First-principles data

| crystal | symmetry | system | theory | calculated band gap [eV] |
|---|---|---|---|---|
| Y2GeSiO7 | Cm | +0.75% biaxial strain in the (010) plane | HSE06@PBE | 6.11 |
| CoAl7 | Pmmm | - | GGA-PBEsol | 0.00 |